Computed values

crystal, space group, functional, bulk elastic modulus [GPa]
intermetallic Re3Mn, #194, DFT-r2SCAN, 304
Ag2 Ge1 Mg1 Te4, #31, DFT-r2SCAN, 41
barium niobium oxide Ba5Nb2O9, #139, DFT-r2SCAN, 114
trisodium phosphate, #31, DFT-PBEsol, 52
dysprosium magnesium thorium sulfide Dy3MgThS7, #8, DFT-PBEsol, 83
magnesium vanadium nitride MgV2N3, #166, DFT-r2SCAN, 268
InGeTe, R-3m, r2SCAN+rVV10, 29
arsenopyrite-type RuAsS, -, r2SCAN+rVV10, 171
sodium calcium niobium oxide Na3CaNb4O12, #6, r2SCAN+rVV10, 149
Cs3KRe2N6, Cmc21, DFT-r2SCAN, 28
titanium molybdenum nitride TiMoN2, #59, DFT-r2SCAN, 331
lithium superoxide, #127, DFT-r2SCAN, 79
Hg3MoO4, P2/c, r2SCAN+rVV10, 46
lithium magnesium germanate, #31, DFT-r2SCAN, 91
Ni11O18, C2/m, r2SCAN+U, 76
hafnium tin sulfide HfSnS3, #148, DFT-r2SCAN, 24
Zr2Ir2GeTe, P-4m2, DFT-PBEsol, 163
lead ruthenium oxide PbRu2O6, #162, DFT-r2SCAN, 99
rhenium disilicide, #139, DFT-PBEsol, 239
bismuth copper oxide BiCuO2, #166, r2SCAN+U, 109
Ag1 Ba4 Ge1 Hg1 Sb1, #160, DFT-r2SCAN, 30
neodymium nickel tantalum oxide Nd3Ni2TaO9, #14, r2SCAN+U, 167
magnesium manganese fluoride MgMn2F6, #146, r2SCAN+U, 52
indium bismuth antimonide In4Bi3Sb, #215, r2SCAN+rVV10, 40
copper tantalum niobium oxide Cu2TaNbO6, #12, r2SCAN+U, 60
La2BiV2O8(PO4), C2/c, DFT-r2SCAN, 123
Ge1 Na1 S2, #166, r2SCAN+rVV10, 57
TiVFe4Ge2, R-3m, DFT-r2SCAN, 150
SnTe3O8, Ia-3, DFT-r2SCAN, 33
SrCaCo2N2, P4/mmm, DFT-r2SCAN, 96
F1 Ni2 O4 P1, #14, DFT-r2SCAN, 91
ordered Hf0.25Zr0.75N, #164, DFT-r2SCAN, 260